- loss of H⁺ from gas-phase TaH2⁺ leaving neutral TaH: ωB97M-V//ωB97X-D3(BJ) (remark: not checked against measurements; a ground state's spin is unsure) 0 K dissociation energy 8.83 eV
- reaction Rh(CH2CHCHCH2)(Cp)* + O* → Rh(CH2CHCHCH)(Cp)* + OH* on Rh(111): rev-vdW-DF2 (remark: this method missed its lab check) barrier height from the separately adsorbed reactants 1.52 eV
- Si-Si scission by H3PO4(aq) (Si model cluster: Si(SiH3)2(OH)-SiH3), with 3 extra water molecules treated explicitly, 1 mol L⁻¹ etchant, direct pathway involving no adduct: LC-ωPBE-D3(BJ)/SMD//B3LYP-D4 (remark: this method missed its lab check; the change with temperature is unreliable) decadic logarithm of the Eyring–Polanyi rate per bond in s⁻¹ at 80 °C with etchant at 1 mol dm⁻³ -8.9, decadic logarithm of the Eyring–Polanyi rate per bond in s⁻¹ at 160 °C with etchant at 1 mol dm⁻³ -7.0
- Si(001)-(2×1):H surface, apart from the reacting sites, reaction Ge2H6(g) → Ge2H5* + H* (dissociative adsorption) at neighbouring atoms of two dimers in one row (bare Si and bare Si), cell cross-section 2.36 nm² parallel to the surface: r2SCAN+rVV10 (remark: the saddle may be that of another motion) zero-point vibrational contribution to the activation energy out of the adsorbed precursor state -0.03 eV, zero-point energy correction to the transition-state energy relative to the separated reactants -0.02 eV